DFT results

| Compound | Space group | Case | Theory | Remark | Result |
|---|---|---|---|---|---|
| cubic Mg4Rh8Al3Si | Pm-3m | - | PBEsol | - | volume 13.5 Å³/atom |
| TiMo2Al2 | - | slab cut parallel to the (100) plane, thickness t ≈ 10 Å (ordered-cell indices), Pt substitution at the outermost Al sites | HSE06 | - | theoretical band gap 0.00 eV |
| tetragonal FeCoHfSi2 | I-4m2 | (100) face, 3.8 Å thick film | HISS | - | largest spin moment on one atom 2.943 μB |
| V6PtNi | Pm-3 | Li substituting for Ni, 1 in 4 | r2SCAN | - | lattice constant a 4.723 Å; mean distance from the doped site to its 12 nearest neighbours 2.654 Å; change in volume per atom 0.506 % |
| AuSnAs | C2 | - | PBEsol | - | volume 24.2 Å³/atom |
| hexagonal SiO2 | P6_322 | Cu on the Si site (Cu_Si), 1 of 12 replaced | optB88-vdW | doubtful: it includes the strain energy of another functional's geometry | substitution energy 10.46 eV |
| monoclinic Ti10BC5Si4 | P2/m | - | PET-MAD-S 1.6 (machine-learned potential) | - | shear modulus (Hill average) 115.3 GPa; Young's modulus (Hill average) 279.7 GPa; highest zone-centre vibration of the computed cell 711.1 cm⁻¹; energy of mixing from Ti5C3Si2 and Ti5B3Si2 in the R-3m structure -4.937 meV/atom; Poisson's ratio (Hill average) 0.212; longitudinal speed of sound in a polycrystal 8.508 km/s |
| monoclinic Mg2ZnN2 | C2/m | (100) face, 13.9 Å thick film | PBEsol | - | electron affinity 3.72 eV |
| tetragonal TiVIn | I4mm | - | rSCAN | - | theoretical band gap 0.00 eV |
| hexagonal Ag2In | P-62m | - | LDA | doubtful: the k-mesh, or the interpolation on it, may be too coarse | density of states within about 0.4 eV of the Fermi level 0.294 states/eV per atom |
| rhombohedral Ni5Sn | R32 | Co on the Ni site (Co_Ni) (next to 9 Ni and 3 Sn), 1 of 20 replaced | PBEsol | - | lattice constant a 4.418 Å; lattice constant c 12.54 Å; mean distance from the doped site to its 12 nearest neighbours 2.545 Å; change in volume per atom 0.148 % |
| rhombohedral Ba2MgAu6Al | R-3m | - | PBEsol | - | volume 24.5 Å³/atom |
| hexagonal CrRh3 | P6_3/mmc | (0001) face, 6.3 Å thick film | r2SCAN | doubtful | work function 4.92 eV |
| TiIrAl3 | Pm-3m | neutral H interstitial, 30-atom cell, from the pure elements | BLYP | doubtful: it includes the strain energy of another functional's geometry | formation energy 1.03 eV |
| rhombohedral Zr2VNi3 | R-3m | - | r2SCAN | - | density of states within about 0.4 eV of the Fermi level 1.159 states/eV per atom |
| monoclinic In2MnZr2S6 | C2/m | neutral Zr vacancy defect (Vac_Zr), 33 atoms/cell | r2SCAN | not the ground state | mean outward shift of the defect site's first shell of neighbours 0.227 Å; largest shift of a host atom 0.712 Å |
| ZrNbFe2P2 | Pmn21 | - | r2SCAN | - | bulk modulus 235 GPa |
| orthorhombic Pt5Cu | Cmmm | (010) face, 5.8 Å thick film | EAM (force field) | - | surface energy 2.43 J/m2 |
| cubic Pt3In7 | Im-3m | vanadium on the In site (4-fold site), 1 of 28 replaced | LDA | doubtful | net spin moment of the cell 3.004 μB |
| orthorhombic In4AlAsSb4 | Imm2 | - | SevenNet-0+D3(BJ) (machine-learned potential) | - | volume 32.5 Å³/atom |
| Sc3RuRh2Ga3 | P-62m | (10-10) surface, 18.9 Å film | PBEsol | - | density of states within about 0.2 eV of the Fermi level 0.634 states/eV per atom |
| rhombohedral SrB2MnO6 | R-3 | neutral Sr vacancy defect (Vac_Sr), 40-atom simulation cell, with respect to the elemental phases | HSE06 | doubtful: it includes the strain energy of another functional's geometry | formation energy 12.20 eV |
| Ga7As4Sb3 | P1 | Ge substituting for Sb (site 1 of 3), 1 in 6 | HSE06 | doubtful | substitution energy 0.88 eV |
| Zr3Ti3Sn2Si | P-62m | Sb substituting for Sn, 16.7% Sb | vdW-DF3-opt1 | - | density of states within about 0.4 eV of the Fermi level 0.617 states/eV per atom |